Computed values

r²SCAN+rVV10 predicts that arsenic-site titanium in alpha-As2Te3 (4i Wyckoff site, 6 Te neighbours, mean distance 2.87 Å) has a Bader charge of the Ti atom in charge state +1 of 1.51 e and a Bader charge of the Ti atom in charge state 0 of 1.42 e.
r²SCAN+rVV10 predicts that Ti on Sb's site in BiSbTe3 (P2/m) (an ordered alloy) has a Bader charge of the Ti atom in charge state +1 of 1.54 e and a Bader charge of the Ti atom in charge state 0 of 1.44 e.